Computed values

## Mg2SeTe [R3m], (11-20) surface, 10.9 Å film
DFT-LDA results
remark: doubtful: it includes the strain energy of another functional's geometry
surface energy σ: 0.45 J/m²

## Hf6RuIn2 [P-62m], Ga substituting for In, 1 in 6
GGA-PBEsol results
substitution energy: -0.61 eV

## Pb3Zn3V2TeO14 [P321], Sb substituting for Pb, 1 in 6
HISS results
computed largest energy gap near the Fermi level: 2.152 eV
computed energy gap between occupied and unoccupied states: 1.890 eV
net spin magnetization integrated over the cell: 1 μB
max. atomic spin moment ms: 0.161 μB
measured: undoped Pb3Zn3V2TeO14 (trigonal, P321): band gap = 3.68 eV

## ZnAl [P4/mmm], (110) face, 6.0 Å thick
SOGGA results
computed bandgap energy: 0.00 eV

## La4B2N5 [C2/m], neutral N interstitial, supercell size: 33 atoms
optB88-vdW results
average DOS within approximately ±0.4 eV of the Fermi level: 0.119 states/eV per atom

## Y2Pd2In [P4/mbm], (100) surface, 11.5 Å film
r2SCAN meta-GGA results
WF: 3.22 eV

## Pb2SnMgTeS3 [P-1]
PET-OMAD-S (machine-learned potential) results
Debye temperature from elastic wave velocities: 218.5 K

## Al6As5Sb [C222], neutral As vacancy (site 2 of 3), 24-atom cell, μi = μi(pure element)
r²SCAN+D4 results
formation energy: 4.30 eV